Simulation summary

| Crystal | Case | Functional | Remark | Binding energy of the complex (energy cost of separating the pair) for Lu_Hf⁰ + F_i⁺ -> (Lu_Hf–F_i)⁺ [eV] |
|---|---|---|---|---|
| monoclinic hafnia | Lu at the Hf position next to F at an interstitial site (Lu_Hf–F_i) | HSE06 | Lu_Hf–F_i(+1) can rearrange into a lower defect; the host may rearrange around Lu_Hf–F_i(+1); a lower state of Lu_Hf–F_i(+1) may be missing; Lu_Hf–F_i can rearrange into a lower defect; F_i(+1) can rearrange into a lower defect; F_i can rearrange into a lower defect | 0.86 |